DFT results

Q: What does PBEsol give for rhombohedral Ge2Si2C (space group R3m) (-3% biaxial strain parallel to (0001))?
A: The average DOS within approximately ±0.2 eV of the Fermi level is 0.227 states/eV per atom and the average of the two in-plane principal stresses (tension taken as positive) is -4.592 GPa.